Simulation summary

compound & space group & case & theory & result & lab value \\
\hline
As1 In3 Se3 & Amm2, #38 & gap: HSE06, wavelength: 589, thickness: 500 & an independent-particle absorption spectrum (r2SCAN, shifted to HSE06's gap) & calculated height of the onset of absorption above the band gap 0.70 eV; spread of the onset of absorption between polarisations 0.68 eV; absorption coefficient at 589 nm 5.24 per μm; limiting solar efficiency of a film 500 nm thick 19.3 %; refractive index at 589 nm 3.04; birefringence at 589 nm 0.136 & - \\
Na4 O12 Si5 & Ima2, #46 & gap: HSE06, wavelength: 250, thickness: 500 & an independent-particle absorption spectrum (r2SCAN+rVV10, shifted to HSE06's gap) & calculated height of the onset of absorption above the band gap 0.33 eV; refractive index at 250 nm 1.55; birefringence at 250 nm 0.010 & - \\
Li11Si6As5Te22 & C2 & gap: HSE06, wavelength: 589, thickness: 30 & an independent-particle absorption spectrum (r2SCAN+rVV10, shifted to HSE06's gap) & calculated height of the onset of absorption above the band gap 0.23 eV; refractive index at 589 nm 4.94; birefringence at 589 nm 0.573 & - \\
Cl3 Sc1 Y1 & C2/m, #12 & gap: own, wavelength: 1550, thickness: 500 & r2SCAN+rVV10 & calculated height of the onset of absorption above the band gap 0.10 eV; spread of the onset of absorption between polarisations 0.06 eV; absorption coefficient at 1550 nm 0.00 per μm; limiting solar efficiency of a film 500 nm thick 26.6 %; refractive index at 1550 nm 3.27; birefringence at 1550 nm 0.295 & - \\
Ge1 Li1 Sb1 Te3 & P3m1, #156 & gap: own, wavelength: 589, thickness: 500 & r2SCAN+rVV10 & calculated height of the onset of absorption above the band gap 0.12 eV; calculated Kane energy of the transition across the least direct gap 2.28 eV; refractive index at 589 nm 5.17; birefringence at 589 nm 1.727 & - \\
F1 K4 Se4 Ta1 & P$\bar{4}$3m, #215 & gap: G0W0, wavelength: 589, thickness: 500 & an independent-particle absorption spectrum (r2SCAN, shifted to G0W0's gap) & calculated height of the onset of absorption above the band gap 0.13 eV; refractive index at 589 nm 1.91; birefringence at 589 nm 0.000 & - \\
Nb2 O5 & I4$_{1}$/amd, #141 & gap: G0W0, wavelength: 589, thickness: 500 & an independent-particle absorption spectrum (r2SCAN, shifted to G0W0's gap) & calculated height of the onset of absorption above the band gap 0.93 eV; refractive index at 589 nm 2.35; birefringence at 589 nm 0.212 & Nb2 O5 (B, C2/c): refractive index 2.64 (at 632.8 nm) \\
rhombohedral BaTiO3 & R3m & gap: G0W0, wavelength: 589, thickness: 500 & an independent-particle absorption spectrum (r2SCAN+rVV10, shifted to G0W0's gap) & calculated height of the onset of absorption above the band gap 0.36 eV; refractive index at 589 nm 2.27; birefringence at 589 nm 0.066 & BaTiO3 (P4mm): refractive index 2.365 (at 546 nm), size of the birefringence 0.097 (single crystal, at 450 nm) \\